DFT results

Calculations on SrMgCu2 in R-3m, rhombohedral with BLYP yield a formation energy from the elements of -0.26 eV atom⁻¹. Calculations on Zr2Mo2CN3 in Cmmm, orthorhombic with HSE06 yield a computed bandgap of 0.00 eV. Calculations on Ti5Ag in Cmmm, orthorhombic with EAM (force field) yield a bulk modulus B0 of 99 GPa. With PBEsol, we obtain for In2SbGaAlAs5 in Cm, monoclinic (+3% uniaxial strain along [001]) (remark: without LO-TO splitting) a highest-frequency Γ mode without LO–TO splitting of 340 cm-1.